* Mg2PtPd3 (Cmmm), (100) surface, 8.0 Å film: PBEsol DOS near E$_F$ (about ±0.2 eV) 0.600 states/eV per atom
* tetragonal Al$_2$PSb (I-42d, #122), Ge$_{\mathrm{Sb}}$, substitution level 1/10: mBJ computed max. energy gap near E$_F$ 1.744 eV, computed E$_{gap}$ (HOMO-LUMO) 0.000 eV
* tetragonal La$_4$Si$_2$Sb (I-42d, #122), Ni$_{\mathrm{Si}}$, substitution level 1/8: HSE06 DOS near E$_F$ (about ±0.4 eV) 0.554 states/eV per atom
* monoclinic AlIn$_2$F$_6$ (C2/m, #12), (010) slab, 7.2 Å slab: r²SCAN+D4 DOS near E$_F$ (about ±0.2 eV) 0.052 states/eV per atom
* trigonal IrWNbO$_9$ (P3, #143): LDA DOS near E$_F$ (about ±0.4 eV) 0.378 states/eV per atom
* monoclinic Al$_4$Cu$_2$Ti$_3$ (C2/m, #12), (010) slab, 8.5 Å slab: r²SCAN+rVV10 vacuum work function 4.59 eV
* L1₂-ordered AgPt$_3$, Zr$_{\mathrm{Ag}}$, substitution level 1/8: PET-OMAD-S (machine-learned potential) energy of substitution -4.77 eV
* monoclinic Pd$_2$CrO$_6$ (C2/m, #12): N12 net spin moment 0.22 μB per atom
* rhombohedral Ni$_3$Ta (R-3m, #166): HSE06 DOS near E$_F$ (about ±0.4 eV) 0.283 states/eV per atom
* orthorhombic WHfSi (Pnma, #62), Au$_{\mathrm{Hf}}$, substitution level 1/8: HSE06 energy of substitution 3.19 eV
* Ti2Ag3 (P4/nmm), (110) surface, 9.4 Å film: LDA (remark: doubtful: it includes the strain energy of another functional's geometry) surface formation energy 1.73 J/m^2
* orthorhombic Bi$_2$CsF$_7$ (Cmmm, #65), (100) slab, 3.6 Å slab: r²SCAN+SOC (remark: doubtful: it includes the strain energy of another functional's geometry) surface formation energy 0.27 J/m^2
* tetragonal FeMo$_4$Nb$_5$ (P4/mmm, #123), (101) slab, 9.3 Å slab: PBEsol surface formation energy 3.22 J/m^2
* triclinic H$_4$MnPO$_5$F (P-1, #2), neutral V$_{\mathrm{H}}$ (site 4 of 4), 24-atom supercell: PBEsol+DMFT maximum dynamically screened moment of a d shell in the paramagnetic state 4.864 μB, largest instantaneous d-shell moment m$_{inst}$ 4.878 μB
* tetragonal Ni$_4$Ti$_3$As$_4$ (I-42m, #121), P$_{\mathrm{As}}$ (site 2 of 2), substitution level 1/12: r²SCAN+rVV10 (remark: doubtful: it includes the strain energy of another functional's geometry) energy of substitution -0.34 eV
* monoclinic Sc$_6$P$_3$As$_2$Sb (C2/m, #12): HSEsol DOS near E$_F$ (about ±0.4 eV) 0.106 states/eV per atom